Computed values

Compound, Symmetry, System, Theory, Result
OsPAs, No. 31, P = 8 GPa, GGA-PBE, largest Os–ligand distance in the first coordination shell 2.502 angstrom; dilatation ΔV/V -3.877 %
K2OsCl4Br2, Imm2, -, GGA-PBEsol, largest Os–ligand distance in the first coordination shell 2.466 angstrom